aqueous-phase [NbO(HSO4)(SO4)(H2O)3], pentagonal bipyramidal, singlet, ligand bound by 3 sulfuryl O, protonated at sulfuryl O; ligand, in any protonation state: sulfate
functional: B3LYP-D4/C-PCM with no outer waters
shortest bond length from Nb to the ligand's sulfuryl O: 2.123 Å
longest bond length from Nb to the ligand's sulfuryl O: 2.265 Å
r(Nb-oxo): 1.704 Å
Nb–Ow bond distance: 2.175 Å